* C11b CuHf2(001) surface, 11.2 Å film: r2SCAN meta-GGA mean density of states in a window of roughly ±0.2 eV centred on EF 1.722 states/eV per atom
* CuSnO2 (space group P4mm): PBE+D3(BJ) mean density of states in a window of roughly ±0.2 eV centred on EF 0.461 states/eV per atom, average band velocity magnitude at EF 3.224 10⁵ m/s